Relaxed structures from a DFT study of interstitial C near the interface of nitrided SiO2 on 4H-SiC(11-20)

They can include metastable forms and reference structures, such as a clean host or a free molecule. Learned potentials proposed many of the starting structures, and made any amorphous part.

A periodic cell (C69H4N12O60Si107), relaxed in r2SCAN:
252
Lattice="10.6618 0 0 0 10.0772 0 0.2082 1.0451 27.3764" pbc="T T T"
Si 2.637 0.179 0.603
C 2.673 2.158 0.579
Si 6.19 7.947 0.649
Si 8.041 0.434 0.733
Si 0.906 2.897 0.681
Si 9.949 5.413 0.681
C 6.323 9.835 0.682
Si 6.383 2.828 0.824
Si 4.655 5.295 0.782
Si 0.936 7.863 0.782
N 6.268 4.598 0.881
N 0.879 4.665 0.851
N 4.653 7.061 0.884
N 10.013 7.16 0.898
N 1.007 9.627 0.859
N 7.968 2.179 0.977
C 8.959 4.706 2.144
C 7.202 7.232 2.118
C 3.636 9.692 2.125
Si 0.091 0.26 2.19
Si 5.401 0.308 2.172
C 0.061 2.152 2.183
C 5.359 2.189 2.243
Si 3.598 2.784 2.19
Si 8.958 2.814 2.241
C 3.603 4.677 2.203
Si 1.833 5.304 2.199
Si 7.19 5.328 2.186
C 1.888 7.183 2.223
Si 3.666 7.779 2.193
Si 8.986 7.833 2.179
C 8.99 9.725 2.16
Si 2.742 0.248 3.711
Si 8.079 0.277 3.735
C 2.721 2.15 3.724
Si 0.948 2.783 3.744
Si 9.842 5.321 3.735
Si 6.31 7.84 3.718
C 6.294 9.73 3.731
C 8.073 2.183 3.78
Si 6.283 2.808 3.77
C 0.956 4.676 3.751
C 6.301 4.702 3.751
Si 4.509 5.311 3.758
C 4.529 7.209 3.758
C 9.843 7.218 3.751
Si 0.973 7.824 3.759
C 0.961 9.716 3.751
Si 0.074 0.269 5.288
Si 5.408 0.271 5.272
C 0.066 2.164 5.287
C 5.395 2.168 5.292
Si 3.617 2.782 5.276
Si 8.952 2.793 5.307
C 3.619 4.672 5.287
C 8.953 4.683 5.278
Si 1.843 5.305 5.288
Si 7.178 5.32 5.287
C 1.854 7.201 5.292
C 7.186 7.213 5.269
Si 3.633 7.828 5.287
Si 8.961 7.833 5.286
C 3.629 9.717 5.268
C 8.958 9.721 5.28
Si 2.734 0.268 6.815
Si 8.066 0.271 6.821
C 2.728 2.162 6.82
C 8.059 2.166 6.839
Si 0.952 2.785 6.825
Si 6.282 2.791 6.827
C 0.953 4.674 6.825
C 6.286 4.681 6.824
Si 4.508 5.307 6.824
Si 9.841 5.31 6.82
C 4.514 7.203 6.827
C 9.846 7.204 6.823
Si 0.961 7.825 6.825
Si 6.291 7.83 6.81
C 0.958 9.714 6.832
C 6.288 9.718 6.815
C 7.179 7.202 8.346
Si 5.396 10.347 8.35
C 5.389 2.164 8.356
C 10.722 2.159 8.363
Si 3.613 2.786 8.364
Si 8.946 2.785 8.374
C 3.616 4.675 8.36
C 8.947 4.674 8.359
Si 1.839 5.305 8.361
Si 7.173 5.309 8.359
C 1.848 7.199 8.357
Si 3.624 7.825 8.364
Si 8.955 7.824 8.357
C 3.619 9.715 8.36
C 8.953 9.713 8.361
Si 0.067 10.343 8.374
C 2.718 2.159 9.91
C 8.049 2.159 9.913
Si 0.939 2.777 9.906
Si 6.272 2.787 9.892
C 0.945 4.667 9.896
C 6.279 4.676 9.896
Si 4.505 5.305 9.895
Si 9.83 5.299 9.899
C 4.516 7.202 9.904
C 9.845 7.194 9.89
Si 0.962 7.819 9.892
Si 6.293 7.825 9.884
C 0.953 9.708 9.925
C 6.284 9.713 9.881
Si 2.729 10.34 9.908
Si 8.062 10.342 9.9
C 10.707 2.15 11.442
C 5.385 2.169 11.423
C 3.623 4.679 11.432
C 8.927 4.662 11.441
Si 1.837 5.289 11.428
Si 7.154 5.307 11.436
C 1.853 7.196 11.416
C 7.181 7.204 11.415
Si 3.634 7.821 11.448
Si 8.968 7.821 11.425
C 8.943 9.712 11.442
Si 5.402 10.345 11.412
Si 3.596 2.786 11.452
Si 8.923 2.768 11.463
C 3.615 9.717 11.455
Si 10.72 10.33 11.477
C 8.02 2.144 13.04
C 2.667 2.162 13.031
Si 0.892 2.74 13.01
Si 6.251 2.788 12.982
C 0.931 4.644 12.973
C 6.265 4.678 13.014
Si 4.482 5.309 12.995
Si 9.844 5.302 12.95
C 4.554 7.191 13.017
C 9.888 7.19 12.957
Si 0.995 7.808 12.972
Si 6.32 7.817 12.975
C 6.294 9.712 12.951
Si 8.071 10.317 13.01
Si 2.704 10.355 13.002
C 0.949 9.696 13.081
N 2.01 7.122 14.237
N 10.575 2.022 14.327
N 5.224 2.155 14.263
N 3.491 4.641 14.308
N 7.322 7.154 14.275
Si 1.88 5.387 14.407
Si 8.934 7.833 14.437
N 9.006 9.596 14.351
Si 5.34 10.466 14.37
Si 8.99 2.783 14.535
Si 3.638 2.888 14.46
C 8.992 4.684 14.529
Si 7.236 5.396 14.463
Si 3.584 7.837 14.48
C 3.643 9.702 14.479
Si 10.595 10.345 14.57
H 3.135 10.06 15.385
O 6.315 10.079 15.588
O 0.913 5.168 15.724
O 9.64 7.121 15.747
H 8.409 2.292 15.804
O 6.45 4.944 15.805
Si 9.97 5.506 15.896
O 4.158 7.326 15.913
O 3.107 2.529 15.975
O 0.42 9.907 16.095
O 4.122 4.677 17.113
Si 5.708 5.041 17.22
Si 6.346 9.985 17.17
Si 3.288 3.323 17.393
O 9.492 5.018 17.361
Si 4.594 7.577 17.446
O 7.719 9.294 17.598
O 5.083 9.105 17.655
Si 0.494 9.947 17.731
O 6.369 1.391 17.758
O 5.803 6.551 17.778
O 1.851 3.579 18.061
O 0.389 1.412 18.169
O 6.362 3.973 18.234
O 1.896 9.364 18.286
O 4.164 2.486 18.48
O 3.381 7.284 18.474
O 10.027 9.124 18.573
Si 5.771 2.542 18.69
Si 9.79 4.993 18.944
Si 0.911 2.669 19.018
Si 8.475 9.254 19.017
O 0.342 6.024 19.276
O 10.259 3.52 19.419
Si 2.671 8.431 19.363
O 8.511 5.472 19.819
O 7.832 8.012 19.824
O 8.22 10.578 19.93
O 3.846 9.244 20.103
O 6.222 2.288 20.203
O 1.787 2.233 20.302
O 1.713 7.814 20.521
Si 0.569 6.705 20.73
Si 8.334 6.798 20.752
Si 7.121 1.155 20.93
O 9.808 7.296 21.254
O 6.098 10.059 21.393
Si 4.506 9.758 21.475
Si 2.39 1.887 21.745
O 3.781 1.087 21.772
O 0.904 5.567 21.85
O 7.346 6.518 21.993
O 7.897 1.915 22.128
O 9.267 4.258 22.41
O 1.253 0.985 22.487
O 2.708 3.208 22.644
O 4.239 8.63 22.602
Si 8.114 3.259 22.999
O 6.746 4.144 23.044
Si 10.565 5.033 23.016
Si 6.74 5.753 23.304
O 5.238 6.325 23.593
Si 4.925 7.908 23.872
O 0.618 3.966 23.96
O 10.188 6.251 23.991
O 6.394 8.538 24.035
Si 2.089 3.383 24.128
Si 1.132 10.805 24.08
O 8.591 2.794 24.487
O 1.94 9.498 24.519
O 10.244 10.776 24.463
O 7.67 5.943 24.635
O 1.895 1.948 24.841
O 7.656 10.519 24.905
O 8.896 8.215 24.975
O 2.92 4.306 25.132
Si 9.082 6.615 25.096
Si 7.468 8.946 25.146
Si 8.957 1.359 25.153
O 4.046 8.212 25.204
Si 2.866 9.151 25.802
H 6.837 2.479 26.016
O 4.946 3.045 26.009
Si 3.698 4.064 26.516
O 9.512 6.136 26.586
O 6.955 8.471 26.596
O 3.386 10.475 26.638
O 9.164 1.373 26.748
C 6.073 2.895 26.658
H 0.373 3.621 26.822
O 1.884 8.358 26.814
O 4.273 5.54 26.852

A periodic cell (C69H4N12O60Si107, charge +2), relaxed in HSE06:
252
Lattice="10.6618 0 0 0 10.0772 0 0.2082 1.0451 27.3764" pbc="T T T"
Si 2.647 0.179 0.591
C 2.718 2.149 0.572
N 7.869 2.443 0.67
Si 0.965 2.909 0.66
Si 9.977 5.424 0.684
Si 6.179 7.761 0.723
C 6.315 9.662 0.693
Si 8.092 10.024 0.678
Si 6.079 2.983 0.774
Si 4.521 5.334 0.79
Si 0.963 7.861 0.789
N 0.88 4.661 0.88
N 6.163 4.679 0.913
N 4.598 7.066 0.925
N 10.029 7.161 0.926
N 1.019 9.625 0.867
C 8.947 4.713 2.148
C 3.636 9.684 2.127
Si 0.121 0.24 2.198
Si 5.392 0.262 2.21
C 0.068 2.138 2.156
C 5.384 2.153 2.231
Si 3.575 2.762 2.207
C 3.577 4.656 2.239
Si 1.818 5.294 2.237
Si 7.151 5.304 2.234
C 1.882 7.173 2.243
C 7.213 7.178 2.167
Si 9.008 7.748 2.232
Si 3.646 7.78 2.241
C 9.003 9.676 2.181
Si 9.062 2.888 2.366
Si 2.741 0.232 3.729
C 2.721 2.13 3.732
C 8.063 2.152 3.712
C 6.298 9.704 3.724
Si 8.071 0.244 3.752
Si 0.958 2.774 3.771
Si 6.272 2.791 3.779
C 0.944 4.661 3.77
C 6.288 4.672 3.769
Si 4.493 5.292 3.785
Si 9.844 5.315 3.781
C 4.526 7.191 3.777
C 9.851 7.199 3.785
Si 0.979 7.81 3.784
Si 6.303 7.807 3.759
C 0.956 9.703 3.754
Si 0.075 0.251 5.306
Si 5.401 0.25 5.29
C 0.061 2.145 5.28
C 5.395 2.145 5.281
Si 3.614 2.767 5.298
Si 8.957 2.778 5.316
C 3.613 4.654 5.299
C 8.943 4.661 5.282
Si 1.84 5.29 5.317
Si 7.169 5.297 5.316
C 1.855 7.185 5.301
C 7.185 7.19 5.282
Si 3.631 7.809 5.316
Si 8.956 7.814 5.319
C 3.627 9.698 5.267
C 8.956 9.705 5.273
C 2.725 2.144 6.818
C 8.053 2.146 6.816
Si 0.952 2.77 6.841
Si 6.277 2.774 6.836
C 0.948 4.657 6.83
C 6.281 4.661 6.829
Si 4.505 5.29 6.847
Si 9.84 5.293 6.843
C 4.514 7.184 6.834
C 9.845 7.186 6.828
Si 0.96 7.808 6.843
Si 6.287 7.809 6.833
C 0.956 9.697 6.829
C 6.287 9.698 6.809
Si 2.731 10.328 6.83
Si 8.06 10.329 6.832
C 5.386 2.146 8.347
C 7.18 7.184 8.346
C 10.719 2.142 8.356
Si 3.611 2.769 8.377
Si 8.946 2.768 8.378
C 3.612 4.657 8.362
C 8.944 4.655 8.358
Si 1.839 5.289 8.377
Si 7.172 5.292 8.375
C 1.849 7.182 8.355
Si 3.622 7.808 8.38
Si 8.954 7.807 8.372
C 3.618 9.698 8.356
C 8.952 9.696 8.353
Si 0.066 10.326 8.385
Si 5.393 10.33 8.359
C 2.717 2.142 9.905
C 8.047 2.143 9.898
Si 0.939 2.762 9.911
Si 6.272 2.772 9.894
C 0.943 4.65 9.894
C 6.278 4.659 9.893
Si 4.505 5.29 9.905
Si 9.831 5.283 9.91
C 4.519 7.185 9.9
C 9.848 7.177 9.885
Si 0.962 7.803 9.899
Si 6.293 7.809 9.891
C 0.954 9.692 9.918
C 6.286 9.696 9.873
Si 2.729 10.324 9.914
Si 8.061 10.327 9.904
C 10.706 2.134 11.43
C 5.385 2.153 11.41
C 8.927 4.646 11.437
C 3.623 4.662 11.426
Si 1.839 5.274 11.432
Si 7.156 5.293 11.441
C 1.858 7.18 11.405
C 7.186 7.188 11.405
Si 8.971 7.806 11.426
C 3.618 9.701 11.445
C 8.947 9.697 11.43
Si 5.404 10.33 11.413
Si 3.597 2.771 11.457
Si 8.924 2.752 11.462
Si 3.637 7.805 11.452
Si 10.723 10.315 11.479
C 9.896 7.175 12.943
C 6.3 9.697 12.94
C 2.668 2.149 13.022
C 8.022 2.131 13.025
Si 0.893 2.725 13.004
Si 6.254 2.776 12.972
C 0.933 4.628 12.963
C 6.269 4.666 13.005
Si 4.485 5.295 12.992
Si 9.848 5.289 12.954
C 4.56 7.177 13.004
Si 1.001 7.794 12.964
Si 6.325 7.802 12.968
Si 2.709 10.342 12.997
Si 8.075 10.304 13.004
C 0.955 9.682 13.065
N 5.222 2.143 14.233
N 2.021 7.107 14.215
N 10.574 2.005 14.303
N 3.491 4.628 14.291
N 7.333 7.14 14.252
N 9.015 9.581 14.328
Si 1.885 5.377 14.398
Si 8.941 7.82 14.423
Si 5.348 10.46 14.361
Si 8.996 2.771 14.524
Si 3.645 2.878 14.455
C 9.001 4.673 14.531
Si 7.246 5.385 14.458
Si 3.591 7.826 14.47
C 3.652 9.691 14.466
Si 10.6 10.333 14.556
H 3.145 10.048 15.371
O 6.339 10.112 15.572
O 0.918 5.164 15.708
O 9.646 7.114 15.726
H 8.414 2.272 15.787
O 6.46 4.941 15.793
Si 9.983 5.507 15.903
O 4.171 7.318 15.893
O 3.142 2.522 15.973
O 0.438 9.898 16.067
O 4.15 4.671 17.102
Si 5.729 5.045 17.213
Si 6.372 9.999 17.154
Si 3.329 3.315 17.393
O 9.54 5.063 17.392
Si 4.619 7.585 17.419
O 5.106 9.112 17.607
O 7.735 9.295 17.586
Si 0.515 9.959 17.702
O 6.407 1.394 17.764
O 5.819 6.557 17.758
O 0.382 1.428 18.112
O 1.894 3.561 18.062
O 6.398 3.987 18.225
O 1.927 9.411 18.265
O 3.405 7.319 18.449
O 4.212 2.492 18.48
O 10.053 9.138 18.544
Si 5.817 2.556 18.685
Si 0.932 2.651 18.986
Si 9.862 5.008 18.97
Si 8.505 9.258 18.994
O 0.421 6.022 19.316
Si 2.721 8.483 19.327
O 10.309 3.524 19.418
O 7.888 8.005 19.806
O 8.607 5.47 19.896
O 8.236 10.564 19.924
O 3.918 9.286 20.058
O 6.277 2.316 20.201
O 1.789 2.15 20.263
O 1.772 7.885 20.499
Si 0.65 6.764 20.734
Si 8.427 6.836 20.759
Si 7.174 1.185 20.923
O 9.89 7.357 21.249
O 6.118 10.137 21.45
Si 4.539 9.762 21.456
Si 2.335 1.814 21.718
O 3.719 1.015 21.838
O 1.032 5.69 21.901
O 7.463 6.588 22.035
O 8.029 1.945 22.082
O 1.162 0.951 22.458
O 4.286 8.575 22.537
O 2.626 3.139 22.616
O 9.643 4.119 22.64
Si 8.304 3.25 22.989
O 6.981 4.19 22.98
Si 10.82 5.142 23.14
Si 6.833 5.775 23.287
O 5.299 6.288 23.569
Si 4.919 7.862 23.821
O 10.188 6.352 23.989
Si 1.032 10.808 24.04
O 6.375 8.507 24.054
Si 2.267 3.365 24.163
O 1.145 4.499 24.24
O 10.148 10.625 24.438
O 8.587 2.693 24.504
O 1.924 9.57 24.525
O 7.686 5.974 24.679
O 1.62 2.03 24.813
Si 8.893 1.253 25.112
O 3.532 3.762 25.085
Si 9.096 6.65 25.1
O 4.018 8.215 25.146
O 8.872 8.246 25.064
O 7.537 10.477 25.067
Si 7.404 8.881 25.189
Si 2.864 9.171 25.762
Si 3.965 4.037 26.592
O 9.537 6.179 26.604
O 6.899 8.377 26.642
O 3.401 10.496 26.621
O 9.173 1.264 26.754
O 5.535 3.532 26.811
H 0.385 3.631 26.827
O 1.904 8.389 26.816
O 4.064 5.654 26.863
C 8.616 3.744 26.993
H 6.048 11.045 27.142

A periodic cell (C69H4N12O60Si107, charge +1, net moment 1 μB), relaxed in HSE06:
252
Lattice="10.6618 0 0 0 10.0772 0 0.2082 1.0451 27.3764" pbc="T T T"
Si 2.637 0.155 0.623
C 2.741 2.117 0.604
Si 8.005 0.4 0.735
Si 0.979 2.838 0.693
Si 6.205 7.811 0.734
C 6.297 9.682 0.72
Si 6.25 2.84 0.818
Si 4.598 5.279 0.807
Si 0.948 7.841 0.797
N 0.893 4.614 0.894
N 6.226 4.597 0.918
Si 10.012 5.388 0.88
N 4.638 7.028 0.923
N 10.014 7.114 0.932
N 1.003 9.596 0.876
N 7.835 2.141 0.958
C 3.62 9.647 2.143
Si 0.075 0.224 2.199
Si 5.375 0.252 2.223
C 0.037 2.113 2.161
Si 3.588 2.73 2.236
Si 8.904 2.746 2.22
C 3.599 4.63 2.246
C 8.922 4.646 2.183
Si 7.152 5.278 2.237
C 1.882 7.143 2.236
C 7.208 7.162 2.171
Si 3.658 7.745 2.227
Si 8.97 7.8 2.219
C 8.961 9.694 2.16
C 5.345 2.134 2.274
Si 1.851 5.266 2.25
Si 2.719 0.209 3.729
C 2.69 2.108 3.746
C 6.285 9.682 3.742
Si 8.065 0.238 3.752
C 8.06 2.138 3.778
Si 0.918 2.739 3.752
Si 6.27 2.755 3.789
C 0.938 4.636 3.767
C 6.286 4.65 3.781
Si 4.5 5.267 3.791
Si 9.83 5.28 3.782
C 4.52 7.166 3.78
C 9.835 7.177 3.766
Si 0.963 7.788 3.776
Si 6.297 7.792 3.755
C 0.938 9.677 3.756
Si 0.058 0.231 5.3
Si 5.391 0.232 5.288
C 0.046 2.125 5.289
C 5.377 2.126 5.301
Si 3.598 2.742 5.295
Si 8.937 2.75 5.314
C 3.605 4.632 5.304
C 8.937 4.641 5.296
Si 1.833 5.267 5.309
Si 7.164 5.278 5.313
C 1.845 7.162 5.298
C 7.178 7.17 5.286
Si 3.622 7.79 5.306
Si 8.949 7.796 5.306
C 3.613 9.678 5.272
C 8.944 9.681 5.284
C 2.712 2.126 6.827
C 8.043 2.13 6.837
Si 0.938 2.75 6.831
Si 6.267 2.754 6.836
C 0.94 4.638 6.831
C 6.272 4.643 6.834
Si 4.497 5.271 6.84
Si 9.832 5.276 6.837
C 4.505 7.166 6.834
C 9.838 7.168 6.827
Si 0.951 7.791 6.833
Si 6.279 7.794 6.824
C 0.946 9.679 6.832
C 6.275 9.681 6.816
Si 2.719 10.31 6.824
Si 8.051 10.314 6.828
C 7.172 7.169 8.346
C 5.374 2.131 8.355
C 10.708 2.127 8.358
Si 3.601 2.754 8.371
Si 8.933 2.752 8.375
C 3.604 4.642 8.363
C 8.936 4.641 8.359
Si 1.831 5.273 8.366
Si 7.164 5.277 8.367
C 1.841 7.167 8.353
Si 3.614 7.794 8.37
Si 8.946 7.793 8.361
C 3.608 9.683 8.357
C 8.942 9.681 8.356
Si 5.383 10.316 8.352
Si 10.717 10.312 8.376
C 2.706 2.13 9.907
C 8.036 2.13 9.903
Si 0.928 2.749 9.901
Si 6.262 2.759 9.888
C 0.935 4.638 9.89
C 6.27 4.647 9.891
Si 4.498 5.278 9.895
Si 9.823 5.271 9.897
C 4.511 7.174 9.899
C 9.84 7.165 9.882
Si 0.955 7.791 9.888
Si 6.285 7.797 9.881
C 0.944 9.68 9.916
C 6.276 9.684 9.872
Si 2.719 10.312 9.905
Si 8.051 10.315 9.896
C 5.374 2.144 11.409
C 10.696 2.125 11.426
Si 3.587 2.762 11.448
C 8.919 4.636 11.429
C 3.615 4.654 11.422
Si 1.832 5.265 11.419
Si 7.148 5.284 11.427
C 1.851 7.171 11.402
C 7.178 7.179 11.402
Si 3.629 7.796 11.442
Si 8.963 7.797 11.415
C 3.608 9.693 11.442
C 8.937 9.688 11.428
Si 5.394 10.321 11.401
Si 8.914 2.742 11.453
Si 10.712 10.306 11.466
Si 9.841 5.282 12.933
C 9.89 7.168 12.936
C 6.289 9.69 12.932
C 2.657 2.144 13.02
C 8.01 2.123 13.022
Si 0.883 2.72 12.991
Si 6.243 2.77 12.962
C 0.926 4.623 12.954
C 6.26 4.659 12.996
Si 4.477 5.289 12.981
C 4.553 7.171 13.002
Si 0.995 7.787 12.955
Si 6.317 7.796 12.957
Si 2.698 10.337 12.985
Si 8.065 10.296 12.994
C 0.945 9.676 13.058
N 5.21 2.143 14.229
N 2.015 7.105 14.214
N 7.325 7.136 14.247
N 10.564 2.004 14.295
N 3.484 4.626 14.286
N 9.007 9.575 14.323
Si 5.332 10.46 14.34
Si 3.633 2.876 14.446
Si 1.878 5.372 14.382
Si 7.24 5.381 14.437
Si 8.934 7.814 14.41
Si 8.985 2.766 14.51
C 8.993 4.667 14.506
Si 3.585 7.826 14.462
C 3.639 9.69 14.456
Si 10.589 10.333 14.536
H 3.134 10.047 15.362
O 6.323 10.119 15.553
O 0.911 5.157 15.694
O 9.637 7.105 15.718
H 8.411 2.28 15.781
O 6.462 4.935 15.779
Si 9.973 5.496 15.865
O 4.171 7.347 15.899
O 3.132 2.536 15.974
O 0.435 9.918 16.053
O 4.151 4.693 17.092
Si 6.392 10.035 17.13
Si 5.732 5.056 17.194
O 9.514 5.016 17.338
Si 3.326 3.34 17.383
Si 4.646 7.605 17.416
O 7.801 9.401 17.523
O 5.165 9.118 17.629
O 6.392 1.429 17.739
O 5.841 6.566 17.738
Si 0.541 9.991 17.679
O 0.431 1.456 18.11
O 1.901 3.605 18.069
O 6.393 4.009 18.221
O 1.955 9.421 18.212
O 4.204 2.519 18.477
O 3.445 7.343 18.464
O 10.086 9.183 18.545
Si 5.808 2.579 18.674
Si 9.842 5.006 18.909
Si 8.53 9.318 18.948
Si 0.948 2.685 18.993
O 0.383 6.054 19.222
Si 2.726 8.512 19.306
O 10.306 3.543 19.405
O 7.886 8.034 19.68
O 8.573 5.474 19.809
O 8.243 10.59 19.919
O 3.887 9.349 20.049
O 6.278 2.337 20.184
O 1.787 2.216 20.289
O 1.74 7.905 20.443
Si 0.617 6.778 20.647
Si 8.384 6.856 20.634
Si 7.177 1.214 20.915
O 9.845 7.349 21.168
Si 4.523 9.828 21.441
O 6.113 10.166 21.427
Si 2.333 1.878 21.75
O 3.73 1.095 21.82
O 1.014 5.674 21.782
O 7.342 6.643 21.849
O 8.024 1.986 22.069
O 1.164 1.013 22.481
O 4.245 8.652 22.517
O 2.633 3.198 22.649
O 9.604 4.176 22.637
O 6.919 4.239 22.838
Si 8.25 3.305 22.976
Si 10.83 5.171 23.057
Si 6.722 5.822 23.097
O 5.221 6.353 23.451
O 10.23 6.481 23.813
Si 4.853 7.918 23.803
O 6.298 8.56 24.092
Si 0.959 10.901 24.068
Si 2.269 3.434 24.202
O 1.148 4.593 24.197
O 7.649 6.083 24.424
O 10.058 10.798 24.4
O 8.464 2.82 24.511
O 1.806 9.635 24.566
O 1.575 2.117 24.827
Si 9.021 6.811 24.764
O 8.826 8.371 24.938
O 7.471 10.58 25.03
O 3.534 3.784 25.13
O 3.909 8.225 25.093
Si 8.814 1.391 25.166
Si 7.343 9 25.199
Si 2.786 9.189 25.764
O 9.308 4.699 26.331
C 9.471 5.855 26.444
Si 4.032 3.996 26.649
O 6.955 8.408 26.643
O 3.362 10.482 26.623
O 9.115 1.37 26.751
H 0.508 3.563 26.808
O 1.854 8.363 26.802
O 5.585 3.478 26.854
O 4.113 5.62 26.88
H 5.961 11.073 27.209
